Computed values

r2SCAN meta-GGA predicts that the point defect Sr_Al in B3 aluminum phosphide has a d_min(Sr–P), q = +1 of 2.81 Å, a Sr off-site displacement, q = +1 of 1.02 Å, a d_min(Sr–P), q = 0 of 2.71 Å and a Sr off-site displacement, q = 0 of 0.64 Å.